Formula, System, Theory, Remark, Stable charge state q at EF = EV (Al0.25Ga0.75N) [e], Stable charge q at the Al0.25Ga0.75N conduction-band edge Fermi level position [e]
interstitial H atom near the interface of Al2O3 with Al0.25Ga0.75N(0001), "2.4 Å into the Al0.25Ga0.75N from interface 2, the N face, (000-1), of Al0.25Ga0.75N against Al2O3, bonded to 1 N at charge +1, bonded to 2 Al + 1 Ga at charge -1", hybrid DFT (HSE06), one site in one model; shallow levels aren't counted, 1, -1
an N dangling bond (backed by two Al and one Ga) with Se in place of the N near the interface of SiO2 on the polar faces of Al0.25Ga0.75N, "1.0 Å into the Al0.25Ga0.75N from interface 2, the N face, (000-1), of Al0.25Ga0.75N against SiO2", HISS, one site in one model; shallow levels aren't counted; includes a wider rearrangement of the stack; its depth differs with its charge, 2, 0.00
Si on Ga's site with added H near the interface of Si3N4 on the polar faces of Al0.25Ga0.75N, "in the Al0.25Ga0.75N layer, 3.2 Å from its metal-polar (0001) boundary with Si3N4 (interface 1)", TASK, one site in one model; shallow levels aren't counted; the passivant doesn't stay bonded at the defect, 2, 0.00